Calculated properties

We ran optB88-vdW//rev-vdW-DF2 on H* + SiF* → Si* + HF* on Ir(111) (remark: not checked against measurements) and found that its ΔE of reaction with adsorbates at infinite separation is 2.04 eV.

We ran optB88-vdW//rev-vdW-DF2 on the reaction AlFI3* → AlI3* + F* on Al-terminated Al3Ta(110) (remark: this method puts whole depositions too far uphill; an adsorbate has partly split) and found that its ΔE of reaction with adsorbates at infinite separation is -0.40 eV.

We ran PBE0-D3(BJ) on r2SCAN+rVV10 geometries on the reaction Al-O + HF → Al-F + H-O of one molecule with one Al-O bond in a-Al2O3 (for one 1.88 Å Al–O bond chosen for its low-energy transition state, attacked Al coordinated by 5 O, leaving O by 3 Al, Al–O–Al angles 94° and 131° to that bond) (remark: the same calculation in r2SCAN+rVV10 missed its lab check on reaction energies; a learned potential made the glass; other bonds change too; the search is unsure in glasses with a metal) and found that its overall reaction energy from the free gas molecule and guest-free glass to the product (negative if downhill) is -0.88 eV.

We ran rev-vdW-DF2 on the surface reaction SiI2OC(CH3)(CHC(CH3)(O))(ads) → acac(ads) + SiI2(ads) on MnP-type RhSi(011) with Si termination (lattice parameters b < a < c) (acac: acetylacetonate) (remark: not checked against measurements) and found that its ΔE of reaction with adsorbates at infinite separation is 0.44 eV.

We ran optB88-vdW//rev-vdW-DF2 on the reaction CH3CHCH2* → CH2CHCH2* + H* on Rh(111) precovered with 4.0 CH3C per nm² (1.01 nm² cell) (remark: not checked against measurements) and found that its ΔE of reaction with adsorbates at infinite separation is -0.38 eV.

We ran rev-vdW-DF2 on Ta(NH3)F2* → Ta(NH3)F* + F* on the N-terminated ε-TaN(10-11) surface (remark: this method puts whole depositions too far uphill) and found that its ΔE of reaction with adsorbates at infinite separation is -0.18 eV.

When the reaction NH3* → NH2* + H* on Mo(110) is calculated with RPBE//rev-vdW-DF2 (remark: not checked against measurements), the ΔE of reaction with adsorbates at infinite separation is -0.65 eV.

When the etch step (*Si)GeBr3 → *SiBr + GeBr2(g) (GeBr2 leaving) on Si(111), with one H on each top Si atom (1.15 nm² cell) is calculated with HSE06-D3(BJ)//r2SCAN+rVV10 (remark: r2SCAN+rVV10 missed its lab check on desorption), the energy of reaction with the products at infinite separation is 1.00 eV and the energy change on desorption of the gaseous product is 0.54 eV.

When the etch step *RuF4 + *F → RuF5(g) (the Ru is an adatom, and takes F from the terrace) on Ru(0001) with a terrace F density of 1.0 per nm² (1.01 nm² surface cell) is calculated with RPBE//r2SCAN+rVV10 (remark: not checked against measurements; its electronic state is in doubt; other bonds change too; the open-shell product is less sure), the energy of reaction with the products at infinite separation is 2.92 eV.

We ran r2SCAN+rVV10//rev-vdW-DF2 on surface decomposition of Al(C2H5)2Cl* to Al(C2H5)2* + Cl* on the Al termination of θ-CuAl2(001) (remark: this method puts whole depositions too far uphill) and found that its ΔE of reaction with adsorbates at infinite separation is 0.29 eV.

When the etch step Cl2(g) → 2 Cl (each on 3 Re) (Cl2 breaking its Cl-Cl bond) on clean Re(0001) (1.05 nm² surface cell) is calculated with r2SCAN+rVV10 (remark: not checked against measurements), the reaction energy with the separated reactants as the zero of energy is -5.51 eV.

We ran rev-vdW-DF2//r2SCAN+rVV10 on the reaction Ru(EtCp)(NC4H4) → C11H12NRu* + H* (by C-H scission; Ru(EtCp)(NC4H4) = (ethylcyclopentadienyl)(pyrrolyl)ruthenium) on Cu2O(100) slab with 5.6 bridge-bonded OH per nm² (native Cu oxide model) (1.43 nm² supercell) (remark: not checked against measurements) and found that its final-state energy with products adsorbed, relative to reactants at infinite separation is -0.30 eV.

When the reaction IrF3* → IrF2* + F* on Si-terminated IrSi(011) (axes b < a < c) is calculated with RPBE//rev-vdW-DF2 (remark: this method puts whole depositions too far uphill), the ΔE of reaction with adsorbates at infinite separation is -1.18 eV.

When the elementary step Al(CH3)* → Al* + CH3* on the (111) surface of copper is calculated with optB88-vdW//rev-vdW-DF2 (remark: this method puts whole depositions too far uphill), the ΔE of reaction with adsorbates at infinite separation is 1.22 eV.

We ran rev-vdW-DF2 on the reaction RuCl4* + Al* → RuCl3* + AlCl* on Al-terminated RuAl(100) (remark: this method puts whole depositions too far uphill; a bond is so stretched that an adsorbate may be little more than its pieces) and found that its ΔE of reaction with adsorbates at infinite separation is -0.12 eV.

When the reaction H* + H* → H2(g) (recombinative desorption) at the two atoms of one dimer (Si-H and Si-H) on H-covered Ge(001)-2×1, with its top layer of Si (2.56 nm² surface cell) is calculated with rev-vdW-DF2//r2SCAN+rVV10 (remark: not checked against measurements), the overall reaction energy, products separated is 1.84 eV, the ΔE_r to the adsorbed product state, prior to desorption is 1.79 eV and the ΔE_des of the gaseous product is 0.05 eV.